r²SCAN molecular dynamics predicts that the recoil ejection of F from the surface of Si0.5Ge0.5(100)-(2×1), with one H on each dimer atom, then modified (added HF: 3.3 per nm²) (kick along the outward normal to the F atom, which has 1 F-Si bond to the surface and is outermost, 1.22 nm² cell at 0 K, one trajectory after a recoil of 8.195 eV) has a force on fluorine directed back towards the surface at 76.06 fs of 0.35 eV/Å.